clean Pt(111) surface, surface Pt atom (bonded to 9 Pt, and to F of the adsorbate; 0.1 Å above the adsorbate-free surface's top heavy atom) beside the adsorbed product of the step WF6 → WF5* + F*, adsorbate coverage of 0.94 per nm² by RPBE ΔSCF on r²SCAN+rVV10 geometries (remark: its lab check passed, but had no case like this; the program warned about the relaxation's electronic state; the product may have lower forms) -> core-level Pt 4f7/2 binding energy (from the Fermi level, calibrated to one measured line) 71.45 eV, core-level Pt 4f7/2 binding-energy shift (relative to the substrate's own line) 0.39 eV
clean Co(0001) surface, Pt atom (bonded to 7 C) of intact adsorbed Pt(MeCp)Me3, adsorbate coverage of 1.19 per nm² by RPBE ΔSCF on r²SCAN+rVV10 geometries (remark: its lab check passed, but had no case like this; its calibration, in a metal, may not carry over; at best metastable, as a reacted form is lower; a charge-transfer final state, so the main line may lie higher; less sure for a transition metal in a compound) -> core-level Pt 4f7/2 binding energy (from the Fermi level, calibrated to one measured line) 73.22 eV
bare GaN(10-10) surface, Pt atom (in C8H13Pt; bonded to 4 C, and to N and Ga of the surface) of reacted Pt(MeCp)Me3 (split into C8H13Pt (on Ga and N) and CH3 (on Ga)), adsorbate coverage of 1.01 per nm² by HSE06 ΔSCF on r²SCAN+rVV10 geometries (remark: its lab check passed, but had no case like this; its calibration, in a metal, may not carry over; other products may be lower; less sure for a transition metal in a compound) -> core-level Pt 4f7/2 binding energy (from the vacuum level of the adsorbate-free surface, calibrated to one measured line) 77.85 eV